Simulation summary

- Ca2RhAuN (P4/mmm): r²SCAN D_calc 6.918 g/cc, mean nearest-neighbour (NN) spacing 2.383 angstrom, a-axis length 5.009 angstrom, lattice parameter c 3.770 angstrom, Au-site bond length averaged over the 22 nearest neighbours 3.586 angstrom